We ran r²SCAN on ordered CuAlTe0.5Se0.5S (P1, No. 1) and found that its formation energy referenced to the P-4 phases of CuAlSeS and CuAlTeS is 5.907 meV atom⁻¹. We ran r²SCAN on Cu4Al4TeSe3S4 (P1) and found that its formation energy referenced to the P-4 phases of CuAlSeS and CuAlTeS is 5.045 meV atom⁻¹.